DFT results

r²SCAN predicts that orthorhombic CaCo2La2 (Cmmm, orthorhombic) has a worst-axis resistivity scaling figure of merit ρ0 × λ of 70.7 ×10⁻¹⁶ Ω m².
r²SCAN predicts that tetragonal Ca2FeIr3Si4 (P-4m2, tetragonal) has a worst-axis resistivity scaling figure of merit ρ0 × λ of 60.8 ×10⁻¹⁶ Ω m².
r²SCAN gives rhombohedral MnNi6Pt12 (R-3, rhombohedral) a worst-axis resistivity scaling figure of merit ρ0 × λ of 15.6 ×10⁻¹⁶ Ω m² and a current spin polarisation P of 51 %.
r²SCAN predicts that Sr7Sn3O2 (Cmmm) has a worst-axis resistivity scaling figure of merit ρ0 × λ of 123 ×10⁻¹⁶ Ω m².
r²SCAN gives orthorhombic GaRh3 (Pmmn, orthorhombic) a worst-axis resistivity scaling figure of merit ρ0 × λ of 21.8 ×10⁻¹⁶ Ω m².
r²SCAN gives orthorhombic Al2ScZr (Pmma, orthorhombic) a worst-axis resistivity scaling figure of merit ρ0 × λ of 18.0 ×10⁻¹⁶ Ω m² and a current spin polarisation P of -9 %.
r²SCAN gives tetragonal AuCo3Sc4 (P4/mmm, tetragonal) a worst-axis resistivity scaling figure of merit ρ0 × λ of 77.9 ×10⁻¹⁶ Ω m².
r²SCAN predicts that monoclinic Au2GeSr2 (C2/m, monoclinic) has a worst-axis resistivity scaling figure of merit ρ0 × λ of 113 ×10⁻¹⁶ Ω m².